First-principles data

Compound	Space group	Case	Method	Remark	Result
reaction Mo((CH3)3CN)2(N(CH3)2)2(g) + NH3(g) → Mo(s) + 5 CH3NCH2(g) + 2 CH4(g)	-	-	ωB97M-V with measured sublimation enthalpies	this method missed its lab check	reaction enthalpy at 298 K 3.28 eV
interstitial O in a stack of monoclinic ZrO2(010) between TiN(001) electrodes with 5.5 more O per nm²	-	2.5 Å from the electrode's outer plane at interface 1, 9.2×10¹³ per cm²	DFT-HSE06	one site in one model	number of Bader electrons that the electrode gains from the defect -0.93; Bader charge of the O atom -1.15 e
InGaZnO₄	P2/m	N–Sn defect pair (N_O–Sn_Ga), Ga and Zn ordered in rows, charge +1, spin 1/2, on the O site with 2 Ga and 2 Zn at a mean 2.03 Å, about C1 symmetry, nucleus: Zn with 4 O at 1.93 to 2.04 Å, 2.52 Å from the atom with the most spin	r²SCAN on HSE06 geometries	the sign means little, as η is near 1	quadrupole coupling eQVzz/h of ⁶⁷Zn 9.69 MHz
InP	F4̄3m	ordered alloy with Sc on 1 of 8 In sites, F4̄3m In₇ScP₈ simulation cell, zero net charge	DFT-r2SCAN	-	mean lattice constant a (of the host's cell) 5.912 Å; volume change per Sc atom (from the pure host) 1.1 Å³